Computed values

TaNiTe5 in Cmcm, electrons; HSE06 with spin–orbit coupling; Seebeck coefficient at 300 K (doping 1e+18 per cm³): -1 μV/K; Seebeck coefficient at 300 K (doping 1e+19 per cm³): -1 μV/K; Seebeck coefficient at 300 K (doping 1e+20 per cm³): 0 μV/K; Seebeck coefficient at 300 K (doping 1e+21 per cm³): -1 μV/K